crystal, system, theory, remark, result
CH2CNC* dissociation into CH2C* and CN* on Ru(0001), -, optB88-vdW//rev-vdW-DF2, the same calculation in rev-vdW-DF2 missed its lab check, "ETS − EIS, with the adsorbed reactant as initial state 0.44 eV"
the reaction MoO2Br2* → MoO2Br* + Br* on Mo(110) precovered with 23.2 B per nm², 1.12 nm² cell, r2SCAN+rVV10//rev-vdW-DF2, the same calculation in rev-vdW-DF2 missed its lab check on clean surfaces' barriers, "ETS − EIS, with the adsorbed reactant as initial state 0.27 eV; saddle-point energy with respect to the gaseous reactant -0.31 eV"